Computed values

r²SCAN gives CaScAgSn (F-43m, #216) a ratio of absorption cross-section to particle volume for a small sphere suspended in water at wavelengths of 400 to 700 nm of 16 μm²/μm³ and a ratio of absorption cross-section to particle volume for a small sphere suspended in water at wavelengths of 700 to 1350 nm of 6.7 μm²/μm³.

r²SCAN gives Mg2Pd3Au2 (C2/m, #12) a ratio of absorption cross-section to particle volume for a small sphere suspended in water at wavelengths of 400 to 700 nm of 22 μm²/μm³ and a ratio of absorption cross-section to particle volume for a small sphere suspended in water at wavelengths of 700 to 1350 nm of 5.7 μm²/μm³.

r2SCAN+rVV10 predicts that WMo3Te2S6 (P-6m2, #187) has a ratio of absorption cross-section to particle volume for a small sphere suspended in water at wavelengths of 400 to 700 nm of 5.5 μm²/μm³ and a ratio of absorption cross-section to particle volume for a small sphere suspended in water at wavelengths of 700 to 1350 nm of 1.2 μm²/μm³.

r²SCAN gives YCu2Zn4 (I4/mmm, #139) a ratio of absorption cross-section to particle volume for a small sphere suspended in water at wavelengths of 400 to 700 nm of 15 μm²/μm³ and a ratio of absorption cross-section to particle volume for a small sphere suspended in water at wavelengths of 700 to 1350 nm of 5.4 μm²/μm³.